Q: What does DFT (r2SCAN) give for an O atom (bonded to 3 Ga; 2.73 Å from the defect) at interstitial H (charge -1; as a hydroxyl; nearest metals Ga at 2.5 Å, Ga at 2.6 Å, Ga at 3.1 Å, Ga at 3.1 Å and Ga at 3.2 Å) in amorphous-phase Ga2O3 (remark: such values missed their lab check; a learned potential made the glass; metals trap two of the electrons; includes a lasting rearrangement of the glass; the sign means little, as η is near 1)?
A: The C_Q(¹⁷O) is 4.80 MHz and the electric field gradient asymmetry parameter is 0.90.

Task: estimate the DFT (r2SCAN) result for an O atom (bonded to 1 In and 2 Ga; 3.56 Å from the defect) at interstitial H (charge +1; as a hydroxyl; nearest metals Ga at 2.4 Å, Zn at 2.5 Å, Ga at 3.1 Å, Ga at 3.2 Å and Ga at 3.3 Å) in amorphous In-Ga-Zn-O (In:Ga:Zn = 1:4:1) (remark: such values missed their lab check; a learned potential made the glass; includes a lasting rearrangement of the glass).
Answer: C_Q(¹⁷O) 5.83 MHz and electric field gradient asymmetry parameter 0.50

Q: What does DFT (r2SCAN) give for an O atom (bonded to 1 Ga and 2 Zn; to 1 Ga and 3 Zn without the defect; 2.82 Å from the defect) at an O vacancy (charge +2; the missing O was bonded to 1 Ga and 3 Zn; nearest metals Ga at 2.1 Å, Zn at 2.7 Å, Zn at 2.8 Å, Zn at 2.9 Å and Ga at 3.2 Å) in gallium zinc oxide (amorphous, 1 Ga per 1 Zn) (remark: such values missed their lab check; a learned potential made the glass; includes a lasting rearrangement of the glass)?
A: The C_Q(¹⁷O) is -4.49 MHz and the electric field gradient asymmetry parameter is 0.71.

Q: What does LAK on r²SCAN geometries give for an O atom (bonded to 2 Ga; 3.95 Å from the defect) at interstitial H (charge -1; as a hydroxyl; nearest metals Ga at 2.4 Å, Ga at 2.5 Å, Ga at 2.5 Å, Ga at 2.7 Å and Ga at 2.8 Å) in indium gallium oxide (amorphous, 1 In per 5 Ga) (remark: such values missed their lab check; a learned potential made the glass; metals trap two of the electrons, and in HSE06 such forms are almost never as stable as charge +1)?
A: The C_Q(¹⁷O) is -5.82 MHz.

Task: estimate the DFT (r2SCAN) result for an O atom (bonded to 1 In and 2 Ga; 3.49 Å from the defect) at an O vacancy holding one H (charge +1; as H on metal; the missing O was bonded to 1 In, 1 Ga and 1 Zn; nearest metals Ga at 1.8 Å, In at 2.1 Å, Zn at 2.3 Å, Ga at 3.1 Å and In at 3.7 Å) in amorphous In-Ga-Zn-O (In:Ga:Zn = 3:2:1) (remark: such values missed their lab check; a learned potential made the glass).
Answer: C_Q(¹⁷O) 3.70 MHz and electric field gradient asymmetry parameter 0.58

Q: What does LAK on r²SCAN geometries give for an O atom (bonded to 2 In and 2 Zn at 2.02 to 2.19 Å) in amorphous In-Ga-Zn-O (In:Ga:Zn = 1:1:4) (undefected host, quenched structure no. 6) (remark: such values missed their lab check; a learned potential made the glass; the sign means little, as η is near 1)?
A: The C_Q(¹⁷O) is -2.61 MHz.

Task: estimate the HSE06 on r²SCAN geometries result for an O atom (bonded to 1 In and 2 Ga; 2.56 Å from the defect) at an O vacancy holding one H (charge -1; as H on metal; the missing O was bonded to 1 In and 2 Ga; nearest metals Ga at 1.7 Å, Ga at 1.9 Å, In at 2.2 Å, In at 3.2 Å and Ga at 3.5 Å) in indium gallium oxide (amorphous, 1 In per 2 Ga) (remark: such values missed their lab check; a learned potential made the glass; the structure isn't a minimum in HSE06; metals trap two of the electrons, and in HSE06 such forms are almost never as stable as charge +1).
Answer: C_Q(¹⁷O) 5.32 MHz

Task: estimate the LAK on r²SCAN geometries result for an O atom (bonded to 2 Ga; 3.99 Å from the defect) at an O vacancy (charge 0; the missing O was bonded to 3 Ga; nearest metals Ga at 1.5 Å, Ga at 1.5 Å, Ga at 2.0 Å, Ga at 3.2 Å and Zn at 3.3 Å) in gallium zinc oxide (amorphous, 5 Ga per 1 Zn) (remark: such values missed their lab check; a learned potential made the glass).
Answer: C_Q(¹⁷O) -5.19 MHz

Q: What does HSE06 on r²SCAN geometries give for an O atom (neighbours Zn at 1.88 Å (which has 3 O), Zn at 2.05 Å (5 O), In at 2.07 Å (4 O); H at 2.26 Å; 2.26 Å from the defect) at an O vacancy with one H 3.8 Å away (charge -1; as H on metal; the missing O was bonded to 1 Ga and 2 Zn; the metals nearest to the vacant site are In at 1.6 Å, In at 1.8 Å, Zn at 1.9 Å, Zn at 3.5 Å and In at 3.6 Å) in amorphous In-Ga-Zn-O (In:Ga:Zn = 5:1:3) (remark: such values missed their lab check; a learned potential made the glass; it may ionize in a larger cell; metals trap two of the electrons, and in HSE06 such forms are almost never as stable as charge +1)?
A: The C_Q(¹⁷O) is 5.03 MHz and the electric field gradient asymmetry parameter is 0.54.

Task: estimate the LAK on r²SCAN geometries result for an O atom (bonded to 1 In and 2 Ga; 2.88 Å from the defect) at an O vacancy holding one H (charge -1; as H on metal; the missing O was bonded to 1 In, 1 Ga and 2 Zn; nearest metals Ga at 2.0 Å, Zn at 2.1 Å, Zn at 2.1 Å, In at 2.5 Å and Ga at 3.3 Å) in amorphous In-Ga-Zn-O (In:Ga:Zn = 3:1:2) (remark: such values missed their lab check; a learned potential made the glass; it may ionize in a larger cell; metals trap two of the electrons, and in HSE06 such forms are almost never as stable as charge +1).
Answer: C_Q(¹⁷O) 5.69 MHz

Task: estimate the HSE06 on r²SCAN geometries result for an O atom (bonded to 1 In and 3 Zn; 3.50 Å from the defect) at an O vacancy (charge +2; the missing O was bonded to 2 Ga and 2 Zn; nearest metals Ga at 1.9 Å, Zn at 2.4 Å, Ga at 2.4 Å, Zn at 2.5 Å and Zn at 3.6 Å) in amorphous In-Ga-Zn-O (In:Ga:Zn = 2:1:3) (remark: such values missed their lab check; a learned potential made the glass; includes a lasting rearrangement of the glass).
Answer: C_Q(¹⁷O) 1.31 MHz

Task: estimate the HSE06 on r²SCAN geometries result for an O atom (bonded to 2 In and 1 Ga; 3.11 Å from the defect) at an O vacancy holding two H (charge 0; as two H on metals; the missing O was bonded to 4 In; nearest metals In at 2.1 Å, In at 2.2 Å, In at 2.4 Å, In at 2.6 Å and In at 3.8 Å) in amorphous In-Ga-Zn-O (In:Ga:Zn = 3:1:1) (remark: such values missed their lab check; a learned potential made the glass; the structure isn't a minimum in HSE06).
Answer: C_Q(¹⁷O) 4.56 MHz

Q: What does LAK on r²SCAN geometries give for an O atom (bonded to 1 Ga and 2 Zn; to 1 Ga and 3 Zn without the defect; 3.37 Å from the defect) at an O vacancy (charge +2; the missing O was bonded to 4 Zn; nearest metals Zn at 2.0 Å, Zn at 2.2 Å, Zn at 2.6 Å, Zn at 2.9 Å and Zn at 3.3 Å) in gallium zinc oxide (amorphous, 1 Ga per 5 Zn) (remark: such values missed their lab check; a learned potential made the glass; the sign means little, as η is near 1)?
A: The C_Q(¹⁷O) is 4.46 MHz.

Task: estimate the HSE06 on r²SCAN geometries result for an O atom (bonded to 3 In and 1 Ga; 3.51 Å from the defect) at an O vacancy holding one H (charge +1; as H on metal; the missing O was bonded to 3 In; nearest metals In at 2.2 Å, In at 2.5 Å, In at 2.6 Å, In at 2.8 Å and Ga at 3.0 Å) in indium gallium oxide (amorphous, 3 In per 1 Ga) (remark: such values missed their lab check; a learned potential made the glass).
Answer: C_Q(¹⁷O) 2.18 MHz

Task: estimate the DFT (r2SCAN) result for an O atom (bonded to 1 In and 2 Ga; 3.90 Å from the defect) at interstitial H (charge +1; as a hydroxyl; nearest metals Ga at 2.5 Å, Zn at 2.5 Å, Zn at 2.6 Å, In at 2.8 Å and Ga at 3.0 Å) in amorphous In-Ga-Zn-O (In:Ga:Zn = 1:2:1) (remark: such values missed their lab check; a learned potential made the glass).
Answer: C_Q(¹⁷O) 4.71 MHz and electric field gradient asymmetry parameter 0.24

Q: What does LAK on r²SCAN geometries give for an O atom (bonded to 2 In and 1 Ga; 3.71 Å from the defect) at interstitial H (charge -1; as a hydroxyl; nearest metals Ga at 2.4 Å, In at 2.5 Å, In at 2.7 Å, In at 2.7 Å and In at 2.8 Å) in indium gallium oxide (amorphous, 2 In per 1 Ga) (remark: such values missed their lab check; a learned potential made the glass; metals trap two of the electrons, and in HSE06 such forms are almost never as stable as charge +1)?
A: The C_Q(¹⁷O) is -4.12 MHz.